At the r2SCAN level, Gd2SnS5 (Pbam) (at 600 kelvin) shows a lattice thermal conductivity κL of 1.7 W m-1 K-1, a monoisotopic lattice thermal conductivity of 1.7 W m-1 K-1, a κ_lat (grain size 100 nm) of 1.4 W m-1 K-1, a thermal diffusivity due to phonons of 0.90 mm²/s, a constant-volume heat capacity of 1.91 MJ/(m³ K) and a heat-capacity-weighted anharmonic linewidth-to-frequency ratio in percent of 4.1.

According to r²SCAN + spin-orbit coupling, LiSmCu2P2 (P-3m1) (remark: The undoped crystal's own electrons and holes change the coefficient by 10 μV/K or more up to 10²¹ per cm³ at 300 K, up to 10²¹ at 600 K and up to 10²¹ at 900 K, and the second set's often at heavier doping and lower temperature too. Those values, of which some even have their sign reversed, hang on the overlap, and on giving electrons and holes the same relaxation time. r2SCAN can close a real gap. In the DFT code and without spin-orbit coupling, HSE06 gives these bands no gap) has an equilibrium electron-hole pair density of the undoped crystal at 300 K of 3.6e+20 cm^-3, an equilibrium electron-hole pair density of the undoped crystal at 600 K of 3.8e+20 cm^-3 and an equilibrium electron-hole pair density of the undoped crystal at 900 K of 4.3e+20 cm^-3.

According to r2SCAN, Mg3Nb2O8 (Cmce) (at 300 kelvin) has a cubic force at classical thermal amplitudes (% of harmonic) of 15, a percentage of the inverse lifetime of heat-carrying phonons due to four-phonon collisions of 3 and a percent of lattice heat conduction due to interband phonon tunneling of 6.

According to r2SCAN, PrCuIn (P-62m) has a root-mean-square displacement of Pr along one axis at 298 K of 0.094 Å, a root-mean-square displacement of Cu along one axis at 298 K of 0.108 Å and a root-mean-square displacement of In along one axis at 298 K of 0.094 Å.